Formula  Space group  System  Theory  ΔE_sub [eV]
As2GeTe4  R-3m, rhombohedral  Sb incorporated on the As sublattice (Sb(As)), sublattice concentration 1/8  r2SCAN+rVV10  -0.25
C2Ge5Si7  C2, monoclinic  Ga incorporated on the Si sublattice (Ga(Si)) (site 4 of 4), sublattice concentration 1/21  HSE  0.63
Ga6LaY2  P-31m, trigonal  Ge incorporated on the Ga sublattice (Ge(Ga)), sublattice concentration 1/18  SG4  -0.29
MgS3Te3Zn5  P3m1, trigonal  As incorporated on the S sublattice (As(S)) (site 1 of 3), sublattice concentration 1/9  PET-MAD-S 1.6+D3(BJ) (machine-learned potential)  1.78